Simulation summary

Task: estimate the PET-OMat-S (machine-learned potential) result for NbRuNiAl (space group I-4m2) (at 8 GPa).
Answer: lowest optical phonon at the zone centre (negative if imaginary) 166.7 cm⁻¹

Task: estimate the evGW0@r²SCAN result for tetragonal platinum(II) sulfide (space group P4₂/mmc).
Answer: calculated smallest direct gap 1.466 eV
Experiment gives PtS (P42/mmc) a band gap of 0.64 eV (tetragonal, B17, polycrystal, thermal gap, p-type).

Q: What does HSE06 give for tetragonal Ru₂ZnB₂ (space group P4/mbm)?
A: The density of states within about 0.2 eV of the Fermi level is 0.229 states/eV per atom.

Q: What does PET-MAD-S 1.6 (machine-learned potential) give for orthorhombic CdPb₂S₃ (space group Immm)?
A: The volume is 25 Å³ per atom.